DFT results

| compound | space group | functional | density [g/cm^3] | energy relative to competing phases [meV atom⁻¹] | E_coh [eV/atom] |
|---|---|---|---|---|---|
| Sr2CoN2 | #139 | DFT-r2SCAN | 4.69 | -11 | 4.26 |
| Sr3Co2O5I2 | #12 | DFT-r2SCAN | 5.25 | 76 | 4.66 |